| formula | space group | case | theory | remark | result |
|---|---|---|---|---|---|
| AgYMg | #189 | - | r²SCAN+SOC | - | DOS within ~0.2 eV of EF 0.807 states/eV per atom |
| ordered Sn₀.₅Ge₀.₅ | #194 | (101̄0) surface plane, t_film = 17.8 Å | PW91 | doubtful | DOS within ~0.2 eV of EF 0.451 states/eV per atom |
| Fe2P-type Pt₂Ge | - | - | r²SCAN | - | DOS within ~0.2 eV of EF 0.227 states/eV per atom |
| Mo | - | (001)-oriented film, thickness ≈ 8 Å, W substituted for the outermost Mo | PBEsol | - | DOS within ~0.2 eV of EF 1.305 states/eV per atom |
| Sn₂CuAu | #164 | - | WC | - | DOS within ~0.2 eV of EF 0.323 states/eV per atom; mean carrier speed at the Fermi energy 11.53 10⁵ m/s |
| TiTaCoAl3 | Amm2 | (010) surface, 3.8 Å film | LDA | - | DOS within ~0.2 eV of EF 0.776 states/eV per atom; largest local spin magnetic moment μ_spin 0.001 μ_B |
| Ni₂Fe₂AsP | #166 | (112̄0) surface plane, t_film = 7.4 Å | PW91 | - | DOS within ~0.2 eV of EF 0.572 states/eV per atom; DOS spin polarization near EF -37.91 %; largest local spin magnetic moment μ_spin 2.502 μ_B |
| TiZrHfSe₆ | #8 | 2D form, 2-layer slab | PBE+D3(BJ) | doubtful | DOS within ~0.2 eV of EF 0.135 states/eV per atom |
| NbFeSe₄ | #8 | 2D form, 2-layer slab | PBEsol | doubtful | DOS within ~0.2 eV of EF 0.300 states/eV per atom |
| Ni₂LaSiGe | #107 | (110) surface plane, t_film = 4.1 Å | PBEsol | - | DOS within ~0.2 eV of EF 0.763 states/eV per atom |
| ReMoS₄ | #9 | 2D form, 2-layer slab | rev-vdW-DF2 | - | DOS within ~0.2 eV of EF 0.551 states/eV per atom |
| MoGeSi | #107 | (110) surface plane, t_film = 11.5 Å | WC | - | DOS within ~0.2 eV of EF 0.531 states/eV per atom |